MS2 predicts that P-gold(I) bromide (remark: doubtful) has a hole effective mass (harmonic mean over directions) of 0.544 m₀.
MACE-MPA-0 (machine-learned potential) gives the (0001) surface of α-quartz SiO2 [P3221] (9.1 Å film) a surface energy γ of 2.20 J/m^2. Experimentally, SiO2 (quartz, P3121) has a mean surface energy of 0.78 J/m² (powder).
SevenNet-0 (machine-learned potential) predicts that a neutral Li-on-Se antisite defect in ordered Li2Se0.25S0.75 [Pm-3m, #221] (vs. pure elements, 48 atoms/cell) has a defect formation enthalpy ΔH_f of 4.63 eV.
PBEsol predicts that HfTiN(010) [Cmmm, #65] (slab thickness = 11.2 Å) has a workfunction of 3.62 eV.
HSE06@PBE gives 2H-aluminum phosphide(11-20) (slab thickness = 7.7 Å) a conduction band minimum below the vacuum level of 3.71 eV.
PET-MAD-S 1.6 (machine-learned potential) predicts that a neutral S vacancy in PtS (platinum(II) sulfide) [P4_2/mmc, #131] (S-rich chemical potentials, 32 atoms per supercell, biaxial ε_∥ = -0.75% in (001)) has a defect formation enthalpy ΔH_f of 4.38 eV.
PBEsol gives SnSiGe2 [Fmm2] a V/N of 20.2 Å³/atom.
PET-OMAD-S+D3(BJ) (machine-learned potential) gives the (100) surface of SrCl2 [Pnnm] (6.6 Å film) a surface energy γ of 0.38 J/m^2.